cubic SrB6 (Pm-3m), -1.6% uniaxial strain along [110]
functional: PET-OMAD-S (machine-learned potential)
remark: without LO-TO splitting
highest-frequency Γ mode without LO–TO splitting: 1200 cm^-1

rhombohedral ZnSiN2 (R-3m)
functional: optB88-vdW
remark: without LO-TO splitting
highest-frequency Γ mode without LO–TO splitting: 701 cm^-1

MoSSe, sheet, +2% biaxial strain in its plane
functional: LDA
remark: without LO-TO splitting
highest-frequency Γ mode without LO–TO splitting: 424 cm^-1

MgZnO2 (Pmn21), -1.6% uniaxial strain along [001]
functional: PBE
remark: without LO-TO splitting
highest-frequency Γ mode without LO–TO splitting: 603 cm^-1